Crystal; Case; Theory; Remark; Result
gaseous Ir(chd); name: (1,3-cyclohexadiene)iridium; binary-encounter-Bethe (BEB) theory on G0W0 levels//ωB97X-D3(BJ); not checked against measurements; "50 eV total electron ionisation (EI) cross-section 23.8 Å²; 70 eV total electron ionisation (EI) cross-section 24.5 Å²; 100 eV total electron ionisation (EI) cross-section 23.5 Å²; 200 eV total electron ionisation (EI) cross-section 18.3 Å²; 500 eV total electron ionisation (EI) cross-section 10.6 Å²; 1000 eV total electron ionisation (EI) cross-section 6.42 Å²"
free-standing (-111) slab of monoclinic (P21/c) ZrO2 with 6 cation layers; 2 H2O on each face, 2 Y_Zr + 1 V_O per 44 Å² cell, dopants mid-film; r2SCAN on r2SCAN+rVV10 geometries; "not checked against measurements; sensitive to the arrangement of H"; size of the change in the vacuum-level discontinuity caused by doping 0.43 eV